We ran r²SCAN on Hf2N2Te [Immm] and found that its density is 8.89 g/cm³, its energy above competing phases is 33 meV/atom and its cohesive energy is 6.53 eV/atom.
We ran r²SCAN+rVV10 on LiSnN [P63mc] and found that its bulk modulus is 60 GPa.
We ran derived from HSE06, and from the study of a defect (r²SCAN, against HSE06's band edges) on the point defect H_i in CaNb2O6 [Pbcn] and found that its formation energy of H⁺ at hydrogen's donor level is 1.77 eV.
When Mn23B6 [Fm-3m] is calculated with r²SCAN, the energy of formation is -0.15 eV/atom.